amorphous InGaZnO4, Ga atom (neighbours O at 1.87, 1.89, 2.05 and 2.12 Å; H at 1.56 Å; nearest metal Zn at 2.89 Å; 1.56 Å from the defect) at an O vacancy holding one H (charge -1; as H on metal; the missing O was bonded to 1 In and 3 Ga; nearest metals Ga at 2.0 Å, Ga at 2.2 Å, Ga at 2.5 Å, In at 2.5 Å and In at 2.9 Å); r2SCAN ΔSCF (remark: not checked against measurements; a learned potential made the glass; metals trap two of the electrons, and in HSE06 such forms are almost never as stable as charge +1; without the cell's charged background, about 0.2 eV higher per unit of positive charge); Ga 2p binding energy relative to the average for gallium in the defect-free film -0.33 eV
silanol-terminated SiO2 (α-cristobalite, (101) face) with 4.9 single ≡Si–OH sites per nm², adsorbed product of the step O-MoCl4* + NH3 → O-MoCl3(NH2)* + HCl (earlier: MoCl5 binds at O-H and loses Cl as HCl), coverage 0.61 per nm²; r2SCAN on r2SCAN+rVV10 geometries (remark: the product may have lower forms); change in vacuum level on adsorption (after minus before) 0.08 eV